Within PBE, BaCdBiF (P4/nmm) (ε_[001] = -1%, uniaxial) is found to have an average volume per atom of 28 A^3/atom.